Computed values

- amorphous In-Ga-Zn-O (In:Ga:Zn = 1:4:1), O atom (bonded to 1 In and 2 Ga; 3.29 Å from the defect) at an O vacancy holding one H (charge -1; as H on metal; the missing O was bonded to 2 Ga and 1 Zn; nearest metals Ga at 1.5 Å, Ga at 1.5 Å, Zn at 2.1 Å, Zn at 3.5 Å and Zn at 3.6 Å): HSE06 on r2SCAN geometries (remark: such values missed their lab check; a learned potential made the glass; metals trap two of the electrons, and in HSE06 such forms are almost never as stable as charge +1) ¹⁷O quadrupole coupling constant (C_Q) 5.84 MHz
- amorphous Ga-Zn oxide (Ga:Zn = 5:1), O atom (bonded to 4 Ga; 3.18 Å from the defect) at interstitial H (charge +1; as a hydroxyl; nearest metals Ga at 2.3 Å, Ga at 2.4 Å, Ga at 2.7 Å, Ga at 2.9 Å and Ga at 3.1 Å): HSE06 on r2SCAN geometries (remark: such values missed their lab check; a learned potential made the glass; the sign means little, as η is near 1) ¹⁷O quadrupole coupling constant (C_Q) -2.94 MHz
- Ga$_{2}$O$_{3}$ in the amorphous phase, O atom (bonded to 3 Ga; 3.83 Å from the defect) at interstitial H (charge -1; as a hydroxyl; nearest metals Ga at 2.4 Å, Ga at 2.4 Å, Ga at 2.5 Å, Ga at 3.0 Å and Ga at 3.2 Å): HSE06 on r2SCAN geometries (remark: such values missed their lab check; a learned potential made the glass; metals trap two of the electrons) ¹⁷O quadrupole coupling constant (C_Q) 6.51 MHz
- InGaZnO$_{4}$ in the amorphous phase, O atom (bonded to 1 In, 1 Ga and 2 Zn; 3.21 Å from the defect) at interstitial H (charge -1; as H on metal; nearest metals In at 1.8 Å, In at 2.2 Å, Zn at 2.4 Å, Ga at 3.1 Å and Ga at 3.3 Å): r²SCAN (remark: such values missed their lab check; a learned potential made the glass; usually not the lowest form at this charge; includes a lasting rearrangement of the glass; the sign means little, as η is near 1) ¹⁷O quadrupole coupling constant (C_Q) -1.09 MHz, quadrupolar asymmetry parameter η$_{Q}$ 0.93
- amorphous In-Ga-Zn oxide (In:Ga:Zn = 4:1:1), O atom (bonded to 2 In, 1 Ga and 1 Zn at 1.88 to 2.20 Å), defect-free, quenched sample 7: LAK on r2SCAN geometries (remark: such values missed their lab check; a learned potential made the glass) ¹⁷O quadrupole coupling constant (C_Q) -1.86 MHz
- non-crystalline In-Zn oxide of metal composition In:Zn = 1:1, O atom (bonded to 3 Zn at 1.91 to 1.95 Å), sample 5, generated by quenching, no defect introduced: r2SCAN with semicore states (remark: such values missed their lab check; a learned potential made the glass) ¹⁷O quadrupole coupling constant (C_Q) -3.84 MHz
- non-crystalline In-Ga oxide of metal composition In:Ga = 1:2, O atom (bonded to 1 In and 2 Ga; 2.91 Å from the defect) (the higher in coupling of 2 such) at an O vacancy (charge 0; the missing O was bonded to 1 In and 2 Ga; nearest metals Ga at 1.5 Å, In at 1.5 Å, Ga at 2.5 Å, Ga at 3.3 Å and In at 3.4 Å): r²SCAN (remark: such values missed their lab check; a learned potential made the glass) ¹⁷O quadrupole coupling constant (C_Q) 5.49 MHz, quadrupolar asymmetry parameter η$_{Q}$ 0.76
- amorphous In-Ga-Zn-O (In:Ga:Zn = 3:1:1), O atom (bonded to 2 In and 1 Ga; 2.84 Å from the defect) at an O vacancy (charge 0; the missing O was bonded to 2 In and 1 Ga; nearest metals In at 1.4 Å, Ga at 1.8 Å, In at 2.9 Å, In at 3.3 Å and Zn at 3.5 Å): r²SCAN (remark: such values missed their lab check; a learned potential made the glass; includes a lasting rearrangement of the glass) ¹⁷O quadrupole coupling constant (C_Q) 5.98 MHz, quadrupolar asymmetry parameter η$_{Q}$ 0.20
- amorphous In-Ga-Zn-O (In:Ga:Zn = 1:3:2), O atom (bonded to 1 In and 2 Ga; 3.75 Å from the defect) at interstitial H (charge +1; as a hydroxyl; nearest metals Ga at 2.4 Å, In at 2.5 Å, In at 2.5 Å, Zn at 2.7 Å and Ga at 2.9 Å): LAK on r2SCAN geometries (remark: such values missed their lab check; a learned potential made the glass) ¹⁷O quadrupole coupling constant (C_Q) 4.73 MHz
- non-crystalline In-Ga oxide of metal composition In:Ga = 1:1, O atom (neighbours Ga at 1.87 Å (which has 5 O), Ga at 2.11 Å (3 O), In at 2.23 Å (6 O), In at 2.30 Å (5 O); 2.84 Å from the defect) at an O vacancy holding one H (charge -1; as H on metal; the missing O was bonded to 3 In and 1 Ga; nearest metals Ga at 1.9 Å, In at 2.4 Å, In at 2.6 Å, In at 2.7 Å and In at 3.1 Å): HSE06 on r2SCAN geometries (remark: such values missed their lab check; a learned potential made the glass; it may ionize in a larger cell; metals trap two of the electrons, and in HSE06 such forms are almost never as stable as charge +1; includes a lasting rearrangement of the glass) ¹⁷O quadrupole coupling constant (C_Q) 2.34 MHz, quadrupolar asymmetry parameter η$_{Q}$ 0.63
- amorphous In-Ga-Zn oxide (In:Ga:Zn = 1:2:1), O atom (neighbours Ga at 1.81 Å (which has 4 O), Ga at 1.86 Å (4 O), In at 2.21 Å (4 O); 2.58 Å from the defect) at an O vacancy holding two H (charge 0; as two H on metals; the missing O was bonded to 1 In, 1 Ga and 1 Zn; nearest metals Zn at 1.8 Å, Ga at 2.1 Å, In at 2.6 Å, Ga at 3.1 Å and Ga at 3.2 Å): HSE06 on r2SCAN geometries (remark: such values missed their lab check; a learned potential made the glass) ¹⁷O quadrupole coupling constant (C_Q) 6.09 MHz, quadrupolar asymmetry parameter η$_{Q}$ 0.52
- amorphous In-Ga-Zn-O (In:Ga:Zn = 2:1:2), O atom (bonded to 2 In and 2 Zn; 3.74 Å from the defect) at interstitial H (charge -1; as a hydroxyl; nearest metals Zn at 2.5 Å, In at 2.7 Å, In at 2.8 Å, In at 3.0 Å and Zn at 3.1 Å): HSE06 on r2SCAN geometries (remark: such values missed their lab check; a learned potential made the glass; metals trap two of the electrons, and in HSE06 such forms are almost never as stable as charge +1; includes a lasting rearrangement of the glass) ¹⁷O quadrupole coupling constant (C_Q) 2.83 MHz
- non-crystalline Ga-Zn oxide of metal composition Ga:Zn = 1:1, O atom (bonded to 2 Ga and 1 Zn; 3.64 Å from the defect) at an O vacancy holding two H (charge +2; as one H on metal and a hydroxyl; the missing O was bonded to 2 Ga and 1 Zn; nearest metals Ga at 1.5 Å, Zn at 2.4 Å, Ga at 2.5 Å, Zn at 3.1 Å and Zn at 3.3 Å): LAK on r2SCAN geometries (remark: such values missed their lab check; a learned potential made the glass) ¹⁷O quadrupole coupling constant (C_Q) 4.65 MHz
- non-crystalline In-Zn oxide of metal composition In:Zn = 1:5, O atom (bonded to 4 Zn; 2.66 Å from the defect) at an O vacancy (charge +2; the missing O was bonded to 4 Zn; nearest metals Zn at 1.9 Å, Zn at 2.0 Å, Zn at 2.1 Å, Zn at 2.9 Å and Zn at 3.3 Å): r²SCAN (remark: such values missed their lab check; a learned potential made the glass) ¹⁷O quadrupole coupling constant (C_Q) -1.78 MHz, quadrupolar asymmetry parameter η$_{Q}$ 0.55
- amorphous Ga-Zn oxide (Ga:Zn = 1:2), O atom (bonded to 4 Zn; to 5 Zn without the defect; 2.90 Å from the defect) at an O vacancy with one H 2.4 Å away (charge -1; as H on metal; the missing O was bonded to 1 Ga and 3 Zn; the metals nearest to the vacant site are Zn at 1.6 Å, Ga at 1.8 Å, Zn at 2.0 Å, Zn at 2.5 Å and Zn at 3.5 Å): r²SCAN (remark: such values missed their lab check; a learned potential made the glass; metals trap two of the electrons, and in HSE06 such forms are almost never as stable as charge +1; the sign means little, as η is near 1) ¹⁷O quadrupole coupling constant (C_Q) -1.99 MHz, quadrupolar asymmetry parameter η$_{Q}$ 0.91
- amorphous In-Zn oxide (In:Zn = 1:3), O atom (bonded to 3 In and 1 Zn; 2.74 Å from the defect) at an O vacancy (charge +2; the missing O was bonded to 1 In and 3 Zn; nearest metals Zn at 2.3 Å, In at 2.3 Å, Zn at 2.6 Å, Zn at 2.7 Å and Zn at 2.7 Å): r²SCAN (remark: such values missed their lab check; a learned potential made the glass) ¹⁷O quadrupole coupling constant (C_Q) 1.83 MHz, quadrupolar asymmetry parameter η$_{Q}$ 0.37
- amorphous In-Zn oxide (In:Zn = 1:2), O atom (bonded to 2 In and 2 Zn; 3.58 Å from the defect) at an O vacancy holding two H (charge 0; as two H on metals; the missing O was bonded to 1 In and 3 Zn; nearest metals Zn at 1.8 Å, In at 1.8 Å, Zn at 2.2 Å, Zn at 2.7 Å and In at 3.2 Å): LAK on r2SCAN geometries (remark: such values missed their lab check; a learned potential made the glass) ¹⁷O quadrupole coupling constant (C_Q) -3.05 MHz
- amorphous In-Zn oxide (In:Zn = 5:1), O atom (bonded to 4 In; 3.95 Å from the defect) at an O vacancy (charge +2; the missing O was bonded to 4 In; nearest metals In at 2.4 Å, In at 2.4 Å, In at 2.6 Å, In at 2.7 Å and In at 3.6 Å): LAK on r2SCAN geometries (remark: such values missed their lab check; a learned potential made the glass) ¹⁷O quadrupole coupling constant (C_Q) 2.36 MHz
- amorphous In-Ga-Zn oxide (In:Ga:Zn = 5:1:3), O atom (bonded to 3 In and 1 Zn; 3.86 Å from the defect) at an O vacancy (charge 0; the missing O was bonded to 2 In, 1 Ga and 1 Zn; nearest metals In at 1.7 Å, In at 1.9 Å, Zn at 2.6 Å, Ga at 3.2 Å and Ga at 3.3 Å): HSE06 on r2SCAN geometries (remark: such values missed their lab check; a learned potential made the glass; the sign means little, as η is near 1) ¹⁷O quadrupole coupling constant (C_Q) -3.60 MHz
- non-crystalline In-Zn oxide of metal composition In:Zn = 2:1, O atom (bonded to 2 In and 2 Zn; 3.41 Å from the defect) at an O vacancy (charge 0; the missing O was bonded to 3 In and 1 Zn; nearest metals In at 2.0 Å, In at 2.1 Å, In at 2.5 Å, Zn at 2.8 Å and In at 3.0 Å): HSE06 on r2SCAN geometries (remark: such values missed their lab check; a learned potential made the glass; it may ionize in a larger cell; the sign means little, as η is near 1) ¹⁷O quadrupole coupling constant (C_Q) -2.65 MHz
- non-crystalline Ga-Zn oxide of metal composition Ga:Zn = 1:5, O atom (bonded to 4 Zn at 1.96 to 2.09 Å), sample 7, generated by quenching, no defect introduced: LAK on r2SCAN geometries (remark: such values missed their lab check; a learned potential made the glass) ¹⁷O quadrupole coupling constant (C_Q) -1.50 MHz
- amorphous In-Ga-Zn oxide (In:Ga:Zn = 2:3:1), O atom (bonded to 1 In and 2 Ga; 3.41 Å from the defect) at an O vacancy holding two H (charge 0; as two H on metals; the missing O was bonded to 1 In and 2 Ga; nearest metals Ga at 1.8 Å, In at 2.2 Å, Ga at 2.4 Å, Ga at 3.4 Å and Ga at 3.8 Å): LAK on r2SCAN geometries (remark: such values missed their lab check; a learned potential made the glass) ¹⁷O quadrupole coupling constant (C_Q) 5.77 MHz
- amorphous In-Ga-Zn-O (In:Ga:Zn = 2:1:3), O atom (bonded to 1 In and 3 Zn at 1.95 to 2.25 Å), sample 7, generated by quenching, no defect introduced: r2SCAN with semicore states (remark: such values missed their lab check; a learned potential made the glass) ¹⁷O quadrupole coupling constant (C_Q) 2.06 MHz
- non-crystalline In-Ga oxide of metal composition In:Ga = 3:1, O atom (bonded to 2 In and 1 Ga at 1.82 to 2.14 Å), sample 8, generated by quenching, no defect introduced: r2SCAN with semicore states (remark: such values missed their lab check; a learned potential made the glass) ¹⁷O quadrupole coupling constant (C_Q) 5.68 MHz
- amorphous In-Ga-Zn oxide (In:Ga:Zn = 5:1:6), O atom (bonded to 1 In and 3 Zn; 3.02 Å from the defect) at two interstitial H from a split H2 (charge 0; as one H on metal and a hydroxyl; the metals nearest to either H are Zn at 1.7 Å, Zn at 1.8 Å, In at 2.7 Å, Zn at 2.7 Å and Zn at 2.7 Å): r²SCAN (remark: such values missed their lab check; a learned potential made the glass) ¹⁷O quadrupole coupling constant (C_Q) 1.37 MHz, quadrupolar asymmetry parameter η$_{Q}$ 0.61
- non-crystalline In-Ga oxide of metal composition In:Ga = 2:1, O atom (bonded to 2 In and 1 Ga; to 2 In and 2 Ga without the defect; 3.64 Å from the defect) at an O vacancy holding one H (charge -1; as H on metal; the missing O was bonded to 2 In and 2 Ga; nearest metals In at 1.9 Å, Ga at 2.1 Å, In at 2.2 Å, Ga at 2.3 Å and Ga at 3.4 Å): HSE06 on r2SCAN geometries (remark: such values missed their lab check; a learned potential made the glass; it may ionize in a larger cell; metals trap two of the electrons, and in HSE06 such forms are almost never as stable as charge +1; includes a lasting rearrangement of the glass) ¹⁷O quadrupole coupling constant (C_Q) 6.38 MHz
- amorphous In-Ga-Zn-O (In:Ga:Zn = 4:2:3), O atom (bonded to 2 In and 1 Zn; 3.12 Å from the defect) at an O vacancy (charge 0; the missing O was bonded to 2 In and 2 Zn; nearest metals Zn at 1.8 Å, In at 1.9 Å, Zn at 2.1 Å, In at 2.4 Å and Ga at 3.4 Å): HSE06 on r2SCAN geometries (remark: such values missed their lab check; a learned potential made the glass) ¹⁷O quadrupole coupling constant (C_Q) -3.08 MHz
- amorphous In-Ga-Zn-O (In:Ga:Zn = 1:1:2), O atom (bonded to 1 Ga and 3 Zn; 2.99 Å from the defect) at an O vacancy holding two H (charge +2; as one H on metal and a hydroxyl; the missing O was bonded to 2 In and 2 Zn; nearest metals Zn at 1.9 Å, In at 2.2 Å, In at 2.5 Å, Zn at 2.6 Å and Ga at 3.3 Å): HSE06 on r2SCAN geometries (remark: such values missed their lab check; a learned potential made the glass) ¹⁷O quadrupole coupling constant (C_Q) 4.26 MHz
- amorphous In-Ga-Zn-O (In:Ga:Zn = 3:2:1), O atom (bonded to 2 In and 1 Ga; 2.44 Å from the defect) at an O vacancy holding two H (charge 0; as two H on metals; the missing O was bonded to 1 In, 1 Ga and 1 Zn; nearest metals Ga at 1.8 Å, Zn at 1.9 Å, In at 2.2 Å, Ga at 3.2 Å and Ga at 3.5 Å): HSE06 on r2SCAN geometries (remark: such values missed their lab check; a learned potential made the glass) ¹⁷O quadrupole coupling constant (C_Q) 4.98 MHz
- amorphous In-Ga-Zn-O (In:Ga:Zn = 1:3:6), O atom (bonded to 2 In and 2 Zn; 2.54 Å from the defect) at an O vacancy holding two H (charge +2; as one H on metal and a hydroxyl; the missing O was bonded to 3 In and 1 Zn; nearest metals In at 2.2 Å, In at 2.4 Å, Zn at 2.5 Å, In at 3.1 Å and In at 3.2 Å): r²SCAN (remark: such values missed their lab check; a learned potential made the glass) ¹⁷O quadrupole coupling constant (C_Q) -2.51 MHz, quadrupolar asymmetry parameter η$_{Q}$ 0.85
- amorphous In-Ga-Zn-O (In:Ga:Zn = 3:1:2), O atom (bonded to 2 In and 1 Zn; to 2 In and 2 Zn without the defect; 2.79 Å from the defect) at an O vacancy with one H 4.0 Å away (charge -1; as H on metal; the missing O was bonded to 2 In and 2 Zn; the metals nearest to the vacant site are In at 1.3 Å, In at 1.7 Å, In at 2.8 Å, Zn at 3.8 Å and Ga at 3.8 Å): HSE06 on r2SCAN geometries (remark: such values missed their lab check; a learned potential made the glass; metals trap two of the electrons, and in HSE06 such forms are almost never as stable as charge +1) ¹⁷O quadrupole coupling constant (C_Q) 5.50 MHz